We ran r2SCAN on tetragonal Fe4Ni15Sn in P4/mmm, tetragonal and found that its principal EFG component Vzz at the Sn site is 2.89 ×10²¹ V/m² and its electric field gradient asymmetry η at the tin nucleus is 0.00.

We ran r2SCAN+rVV10 shifted to the HSE06 gap on monoclinic Na3Pr2HoSe6 in C2/m, monoclinic and found that its refractive index along c* at a wavelength of 589 nm is 2.44, its refractive index at 589 nm for light polarized along b is 2.62 and its na(589 nm) is 2.62.